{"formula": "NbAl3", "sg": "I4/mmm", "case": "D022 structure, under a constant hydrostatic pressure of 4 GPa, in tension along [100], other stresses relaxed, stress and strain counted from the hydrostatic state", "xc": "r2SCAN", "remark": "past the first instability in r2SCAN", "strain enthalpy at 15% tensile strain [meV/atom]": 213.6, "strain enthalpy at 16.2% tensile strain [meV/atom]": 243.4, "strain enthalpy at 17.5% tensile strain [meV/atom]": 270.1}